r2SCAN predicts that an O atom (neighbours Zn at 1.93 Å (which has 4 O), In at 2.07 Å (6 O), In at 2.10 Å (5 O)) in non-crystalline In-Zn oxide of metal composition In:Zn = 5:1 (melt-quench model no. 6, without defects) (remark: not checked against measurements; a learned potential made the glass) has an initial-state O 1s binding-energy shift (relative to its element's mean in the defect-free film) of -0.28 eV.

r2SCAN predicts that Ag at the (20-21)[1-210] symmetric tilt grain boundary in hcp Ru (substituting for Ru 1.3 Å from the boundary plane, one solute atom per 0.72 nm²) (remark: this method missed its lab check) has a segregation energy from a substitutional site in bulk Ru (negative if bound) of -0.55 eV.

ωB97M-V/C-PCM//B3LYP-D4 predicts that the combined attack of HF and H3O⁺ on a HfF3-OHf(OH)3 cluster representing HfO2 with Hf–O bond rupture in aqueous medium (via initial addition of the incoming ligand to the metal, 1 M etchant as a preformed complex, 3 added explicit waters) (remark: this method missed its lab check; a structure keeps a stray imaginary mode; includes the metal's uptake of water; the metal may hold too few waters; forms with a further bridge, which can be much lower, were left out) has a Gibbs energy of the reactant complex relative to the separated reactants (25 °C) of -197.6 kJ/mol.

r2SCAN predicts that tantalum impurity atoms dissolved in RuSi (Pm-3m) (Δμi ≤ 0 and vacancy E_f ≥ 0 as the only bounds on the rich limits, no limits from other compounds) (remark: not checked against measurements; this route is in doubt) has an equilibrium activation energy of diffusion as an interstitial, from its most stable site (Ru-rich) of 9.30 eV and an equilibrium activation energy of diffusion as an interstitial, from its most stable site (Si-rich) of 9.10 eV.

optB88-vdW//rev-vdW-DF2 predicts that SiH3SiH2SiH2 adsorbed on the Si-terminated (110) face of Mo3Si after preadsorption of 3.0 CO species per nm² (lateral cell area: 1.35 nm²) (remark: the same calculation in rev-vdW-DF2 missed its lab check on clean surfaces) has a formation energy (against SiH4(g) and H2(g)) of -1.62 eV.

r²SCAN+rVV10 gives the etch step (*Ge)(*Si)GeF2 + H(g) → (*Si)GeHF2 + *Ge• (H• breaking the Ge-Ge back bond; once the site has reacted with 1 F2) on F-terminated Si0.5Ge0.5(100)-(2×1) with one F per dimer atom (at a site with one Ge that starts bonded to F at 1.72, F at 1.78, Si at 2.40 and Ge at 2.43 Å, whose 2.43 Å bond breaks, 1.22 nm² cell) (remark: not checked against measurements; one random arrangement of the alloy) a reaction energy (from the separated reactants to the product) of -1.07 eV and a reaction energy (from the separated reactants to the product, at the best site found) of -1.34 eV.

r²SCAN with semicore states predicts that an In atom (bonded to 6 O at 2.07 to 2.42 Å) in amorphous phase of In-Ga-Zn-O with 2:1:3 cation stoichiometry (melt-quench model no. 7, without defects) (remark: such values missed their lab check, which had only other elements; a learned potential made the glass; the sign means little, as η is near 1) has a quadrupole coupling C_Q of ¹¹⁵In of 235 MHz.

r²SCAN+rVV10 gives the reaction Sn-O + H2O → Sn-OH + H-O of one molecule with one Sn-O bond in amorphous SnO2 (at one 2.05 Å bond picked as typical, with the attacked Sn bonded to 6 O, and the leaving O to 3 Sn at angles of 102° and 130° to the bond) (remark: this method missed its lab check on reaction energies; a learned potential made the glass; other bonds change too; the search is unsure in glasses with a metal; the attacked bond doesn't fully break; includes a lasting rearrangement of the glass) a free energy of reaction (each gas at 1 bar, 25 °C) of 1.01 eV, a free energy of reaction (each gas at 1 bar, 400 °C) of 1.68 eV and a free energy of reaction (each gas at 1 bar, 900 °C) of 2.53 eV.

optB88-vdW//rev-vdW-DF2 predicts that the reaction Ta(CH3O)4(NH3)* → Ta(CH3O)4* + NH3* on N-terminated ε-TaN(10-11) (remark: this method puts whole depositions too far uphill) has a reaction energy (each species adsorbed separately) of -1.00 eV.

RPBE//rev-vdW-DF2 gives the reaction H2* → 2 H* on Al/Co-terminated CoAl(110) precovered with 7.7 CH3 per nm² (lateral cell area: 0.91 nm²) (remark: it may split as it lands) an activation barrier from the adsorbed reactant of 1.46 eV.

a collision-limit estimate on r²SCAN-D4//PBE0-D3(BJ) predicts that the gas-phase reaction AlMeCl2(PMe3) → AlMeCl2 + PMe3 (remark: not checked against measurements) has a log10 of an upper bound on the high-pressure rate constant in s⁻¹ (200 °C) of 4.2, a log10 of an upper bound on the high-pressure rate constant in s⁻¹ (300 °C) of 6.7 and a log10 of an upper bound on the high-pressure rate constant in s⁻¹ (400 °C) of 8.5.

PBEsol predicts that the band of the bend of OH bonded to Hf and Ti (one mode per cell) at the reacting site after the step Hf-O-H* + TiCl4 → Hf-O-TiCl3* + HCl (earlier: HfCl4 binds at O-H and loses Cl as HCl, then H2O replaces the grafted group's Cl with OH, releasing HCl (three times)) on α-cristobalite SiO2(101) slab bearing 4.9 single silanols (≡Si-OH) per square nanometer of surface (A_cell = 1.6 nm²) (remark: not checked against measurements; the product may have lower forms; rough, from few k-points) has an infrared intensity (per cell, summed over both in-plane directions) of 710 km/mol.

PBEsol on HSE06 geometries gives the (Be_Ga + Cl_O) complex in monoclinic Ga2O3 (charge +1, spin 1/2, on the Ga site with 4 O at a mean 1.84 Å and the O site with 3 Ga at a mean 1.91 Å, about C1 symmetry, nucleus: Ga with 6 O at 1.91 to 2.10 Å, 2.1 Å from the atom with the most spin) a net spin on the atom (in its Voronoi cell) of -0.004 electrons.

r²SCAN+rVV10 predicts that the band of the antisymmetric W-O stretch of O bonded to three W (2 modes per cell) at the reacting site after the step MoO2Cl2 → MoOCl2* + O* on bare (110)-oriented W (A_cell = 1.1 nm²) (remark: not checked against measurements; the product may have lower forms) has an infrared intensity (per cell, field normal to the surface) of 0.4 km/mol.

CCSD(T)//ωB97X-D3(BJ) gives the capture of a free electron by vapor-phase Ti(GeH3)Cl3 with dissociation to TiCl3⁻ + GeH3 (remark: not checked against measurements; some of this molecule's thresholds have a large triples correction) a thermochemical threshold energy at 0 K of -0.17 eV.

PBEsol ΔSCF on r²SCAN geometries predicts that the (Mg_Al + V_O) complex in rhombohedral LaAlO3 (R-3c) (charge -1, atom: O with 1 Al at 1.85 Å, 1 Mg at 2.01 Å and 4 La at 2.48 to 2.84 Å, 2.0 Å from the defect) (remark: such values missed their lab check) has a core-level O 1s binding-energy shift (relative to the perfect crystal) of -0.46 eV.

LAK on r²SCAN geometries predicts that a Zn atom (bonded to 4 O; 3.84 Å from the defect) at interstitial H (charge -1; as a hydroxyl; nearest metals Ga at 2.4 Å, Zn at 2.6 Å, In at 3.0 Å, Ga at 3.1 Å and Ga at 3.5 Å) in amorphous phase of In-Ga-Zn-O with 1:2:1 cation stoichiometry (remark: such values missed their lab check; a learned potential made the glass; it may ionize in a larger cell; metals trap two of the electrons, and in HSE06 such forms are almost never as stable as charge +1) has a quadrupole coupling C_Q of ⁶⁷Zn of -10.5 MHz.

binary-encounter-Bethe (BEB) theory on G0W0 levels//ωB97X-D3(BJ) predicts that gaseous OF2 (name: oxygen difluoride) (remark: this method missed its lab check) has a peak total electron-impact ionization cross section of 4.08 Å².

PBE0-D3(BJ) on r²SCAN+rVV10 geometries predicts that the reaction In-O + CH3OH → In-OCH3 + H-O of one molecule with one In-O bond in amorphous In2O3 (at one 2.16 Å bond picked as typical, with the attacked In bonded to 6 O, and the leaving O to 4 In at angles of 100°, 110° and 127° to the bond) (remark: a learned potential made the glass) has a calculated gap of the cell at Γ (before the molecule comes) of 2.91 eV.

PBEsol on r²SCAN geometries gives an K atom occupying an Zr site in amorphous ZrB2 (arithmetic mean over sites) (remark: not checked against measurements; a learned potential made the glass; sites were chosen for an easy hop of the host's atom) a binding energy to a neighbouring Zr vacancy (positive if they attract) of 0.50 eV.

DD-RSH-CAM predicts that a Ru_Zr center in Pb2ZrTiO6 (R3m) has a distance from the Ru atom to its nearest neighbour, O (charge +4) of 1.71 Å, a displacement of the Ru atom from the lattice site (charge +4) of 0.27 Å, a distance from the Ru atom to its nearest neighbour, O (charge +2) of 1.82 Å, a displacement of the Ru atom from the lattice site (charge +2) of 0.25 Å, a distance from the Ru atom to its nearest neighbour, O (charge +1) of 1.85 Å and a displacement of the Ru atom from the lattice site (charge +1) of 0.19 Å.

r2SCAN gives a La_Ge center in tetragonal GeO2 a distance from the La atom to its nearest neighbour, O (charge 0) of 2.12 Å, a displacement of the La atom from the lattice site (charge 0) of 0.48 Å, a distance from the La atom to its nearest neighbour, O (charge -1) of 2.16 Å and a displacement of the La atom from the lattice site (charge -1) of 0.42 Å.

HSE06 ΔSCF on r²SCAN+rVV10 geometries gives an F atom (bonded to S; one of 4 alike) of intact adsorbed SF4 on bare Si(100), with buckled dimers (p(2×2)) (coverage 0.85 per nm²) (remark: not checked against measurements; at best metastable, as a reacted form is lower) a core-level F 1s binding-energy shift (relative to F bonded to S in gaseous SF4, a mean over 4 such atoms) of -4.32 eV.

RPBE//r²SCAN+rVV10 predicts that the reaction F(g) → F(surface) on iridium (100) surface, bare before adsorption, with 6.8 × 10¹⁴ F atoms/cm² adsorbed (A = 1.18 nm² per surface cell) (remark: r2SCAN+rVV10 missed its lab check) has a mean reaction energy (from zero up to this coverage) of -3.29 eV.

PBEsol gives the band of the bend of NH bonded to two Si (mixed with the torsion of OH bonded to Si; the lower in wavenumber of 2 such; one mode per cell) at the reacting site before the step O-H* + SiMe3(NMe2) → O-SiMe3* + HNMe2 on β-Si3N4(0001) functionalized with OH at 6.0/nm² and NH at 6.0/nm² (A_cell = 1.5 nm²) (remark: such values missed their lab check in r2SCAN+rVV10) a harmonic wavenumber of 855 cm-1.

LAK on r²SCAN geometries predicts that GaSb (F-43m) with Y on 3.12% of the Ga sites (5.5×10²⁰ cm⁻³) (periodic array of neutral dopants, at the undoped r2SCAN+rVV10 lattice, site symmetry 3m, no spin-orbit coupling) (remark: the same calculation in HSE06 missed its lab check; another form is close in energy, and other methods may prefer it) has a calculated change in the band gap on doping (between the host-like band edges) of -0.046 eV.

HSE06 ΔSCF on r²SCAN+rVV10 geometries predicts that an O atom (bonded to C, and to Hf of the surface) of intact adsorbed acetylacetone (enol) on (001)-oriented monoclinic HfO2 after surface hydroxylation (7.6 × 10¹⁴ OH/cm² in bridging sites) (areal coverage of 0.95 per square nanometer) (remark: not checked against measurements; at best metastable, as a reacted form is lower) has a core-level O 1s binding-energy shift (relative to O bonded to C in gaseous Hacac) of -0.26 eV.

RPBE on rescaled r²SCAN geometries (VASP) gives Pd on Ag's site at the coherent twin boundary on (111) in Ag (Fm-3m) (relative to its site in the bulk) (remark: not checked against measurements) a site energy (0.0 Å from the fault's middle, in hexagonal stacking) of 0.011 eV and a site energy (2.4 Å from the fault's middle, in cubic stacking) of 0.006 eV.

rev-vdW-DF2 predicts that an ordered monolayer of the carboxylic acid C7H6O2 (R-COOH → RCOO* + H*, R = phenyl, H* on a surface anion) on bare RuO2(110) surface (molecules packed at 3.4 per nm², 2 to a cell) (remark: not checked against measurements; r2SCAN+rVV10's magnetism here may be an artefact; without spin, though the layer may be magnetic) has a reaction energy per molecule (from the uncoated surface and the gas, negative if favourable) of -2.57 eV and a reaction energy per area (from the uncoated surface and the gas, negative if favourable) of -8.7 eV/nm².

LAK on r²SCAN geometries predicts that an O atom (bonded to 2 Ga; to 2 Ga and 1 Zn without the defect; 1.68 Å from the defect) at interstitial H (charge -1; as a hydroxyl; nearest metals Zn at 2.4 Å, Zn at 2.4 Å, Ga at 2.6 Å, In at 2.7 Å and Ga at 3.0 Å) in amorphous phase of In-Ga-Zn-O with 1:3:6 cation stoichiometry (remark: such values missed their lab check; a learned potential made the glass; metals trap two of the electrons, and in HSE06 such forms are almost never as stable as charge +1; includes a lasting rearrangement of the glass) has a quadrupole coupling C_Q of ¹⁷O of -4.52 MHz.

r2SCAN gives an O atom (bonded to 4 Zn; 2.71 Å from the defect) at an O vacancy with one H 2.8 Å away (charge -1; as H on metal; the missing O was bonded to 1 Ga and 2 Zn; the metals nearest to the vacant site are Zn at 1.5 Å, Ga at 1.6 Å, Zn at 1.9 Å, Zn at 3.2 Å and Zn at 3.5 Å) in non-crystalline Ga-Zn oxide of metal composition Ga:Zn = 1:5 (remark: not checked against measurements; a learned potential made the glass; metals trap two of the electrons, and in HSE06 such forms are almost never as stable as charge +1; without the cell's charged background, about 0.2 eV higher per unit of positive charge; with the core hole its sign may differ) an initial-state O 1s binding-energy shift (relative to its element's mean in the defect-free film) of -0.07 eV and an initial-state O 1s binding-energy shift (relative to the same atom without the defect) of -0.41 eV.

PBEsol on r²SCAN geometries predicts that amorphous Ni50Zr50 with one added Ge atom (initially placed in the largest voids and relaxed, averaged over sites) (remark: the same calculation in r2SCAN missed its lab check; a learned potential made the glass; other atoms move most in some hops; single hops understate the barrier to diffusion) has a barrier of the easiest single hop of 0.83 eV.